Simulation summary

Q: What does r²SCAN+D3(BJ) give for a 2D form of tantalum tungsten molybdenum sulfide TaWMoS6 in Cm, No. 8 (layer number N = 1)?
A: The formation energy per atom is -1.02 eV per atom.

Q: What does GGA-PBEsol give for Sc4Ir7Si6 in Im-3m?
A: The average DOS within approximately ±0.4 eV of the Fermi level is 0.444 states/eV per atom.